Within scalar-relativistic r2SCAN, an isolated pair of neutral Ge and Nb atoms (lowest electronic state found, spin-unrestricted) is found to have a net number of unpaired spins (1.3 Å apart) of 3, a net number of unpaired spins (1.4 Å apart) of 3, a net number of unpaired spins (1.5 Å apart) of 3, a net number of unpaired spins (1.6 Å apart) of 3, a net number of unpaired spins (1.8 Å apart) of 3 and a net number of unpaired spins (2 Å apart) of 3. an isolated pair of neutral Ne and Cs atoms (lowest electronic state found, spin-unrestricted) was studied in scalar-relativistic r2SCAN, where its net number of unpaired spins (1.3 Å apart) equals 1, its net number of unpaired spins (1.4 Å apart) equals 1, its net number of unpaired spins (1.5 Å apart) equals 1, its net number of unpaired spins (1.6 Å apart) equals 1, its net number of unpaired spins (1.8 Å apart) equals 1 and its net number of unpaired spins (2 Å apart) equals 1. Within scalar-relativistic r2SCAN, an isolated pair of neutral Tc and Lu atoms (lowest electronic state found, spin-unrestricted) is found to have a net number of unpaired spins (0.35 Å apart) of 2, a net number of unpaired spins (0.45 Å apart) of 0.00, a net number of unpaired spins (0.5 Å apart) of 0.00, a net number of unpaired spins (0.6 Å apart) of 0.00, a net number of unpaired spins (0.7 Å apart) of 0.00 and a net number of unpaired spins (0.8 Å apart) of 0.00. Within scalar-relativistic r2SCAN, an isolated pair of neutral Si and Bi atoms (lowest electronic state found, spin-unrestricted) is found to have a net number of unpaired spins (0.6 Å apart) of 1, a net number of unpaired spins (0.7 Å apart) of 1, a net number of unpaired spins (0.8 Å apart) of 1, a net number of unpaired spins (0.9 Å apart) of 1, a net number of unpaired spins (1 Å apart) of 1 and a net number of unpaired spins (1.1 Å apart) of 1.